reaction IrCp(CO)2(g) + 5/4 NH3(g) → Ir(s) + 3/4 CpH(g) + 5/4 HCN(g) + 2 CO(g) + 3/2 H2(g)
functional: r²SCAN+rVV10//rev-vdW-DF2
remark: this method missed its lab check, putting depositions too far uphill
reaction energy from total electronic energies: 4.07 eV
ΔG at 200 °C with each gas at 1 bar: 1.39 eV
ΔG at 300 °C with each gas at 1 bar: 0.94 eV
ΔG at 400 °C with each gas at 1 bar: 0.48 eV